* monoclinic BaPdO3 [#12]: r²SCAN minimum Pd–neighbor distance d_min 2.008 Å
* monoclinic PdTeSe [#11]: r²SCAN minimum Pd–neighbor distance d_min 2.571 Å